First-principles data

| formula | symmetry | theory | mixing enthalpy with respect to I-42d AgAlSe2 and I-42d AgAlS2 [meV per atom] |
|---|---|---|---|
| Ag2Al2SeS3 | C2, no. 5 | rMS-RPBEl | 3.960 |
| AgAlSeS | I2_12_12_1, no. 24 | rMS-RPBEl | 5.595 |